Calculated properties

At the r2SCAN+D3(BJ) level, Li4AuNI2 (Immm) (remark: doubtful: it includes the strain energy of another functional's geometry) shows a formation energy of -0.90 eV/atom.
At the PBEsol+U level, BaNiF₆ (barium hexafluoronickelate(IV)) (R3̄) shows a static dielectric constant of 11.0.
According to B3PW91, Hf₃SeS (Cmcm) has a volume of 22.0 Å³/atom.
At the hybrid DFT (HSE06) level, D1a MoNi₄ shows a formation energy of 0.10 eV/atom.
At the DFT (LDA) level, CoCd₂O₃ (Cc) (remark: not the ground state; doubtful: it includes the strain energy of another functional's geometry) shows a formation energy of -0.95 eV/atom.
According to DFT (PBEsol), AuPd₄ (I4/mmm) has a volume of 15.1 Å³/atom.
According to DFT (PBEsol), AgCuO₂ (C2/m) (remark: doubtful) has a Drude plasma energy (mean over directions) of 2.098 eV.
At the DFT (r2SCAN) level, ZrZnSn2 (P4/mmm) shows a volume of 21.1 Å³/atom.
According to PBEsol+DMFT, ScPd₂AgGa₂ (P3̄m1) has a largest lasting moment of a d shell in the paramagnet of 0.007 μB, a largest instantaneous moment of a d shell of 0.737 μB and a mass enhancement of the quasiparticles of 1.009.
According to hybrid DFT (HSE06), TiWS₂Te₂ (P6̄m2) has a largest spin moment on one atom of 0.069 μB.
At the r2SCAN+rVV10 level, YPd₆Si (P4/mmm) shows a density of states within about 0.2 eV of the Fermi level of 0.367 states/eV per atom.
According to DFT (r2SCAN), ZrAlSe (P4/nmm) has a volume of 19.9 Å³/atom.